Computed values

Q: What does r2SCAN with semicore states give for the 24 Ga atoms in amorphous InGaZnO4 (cooled at 270 K/ps) (defect-free, quenched sample 4) (remark: such values missed their lab check; a learned potential made the glass)?
A: The mean size of the quadrupole coupling C_Q of ⁷¹Ga (over all) is 16.6 MHz, the mean size of the quadrupole coupling C_Q of ⁷¹Ga (over the 12 bonded to 4 O) is 17.0 MHz and the mean size of the quadrupole coupling C_Q of ⁷¹Ga (over the 11 bonded to 5 O) is 15.3 MHz.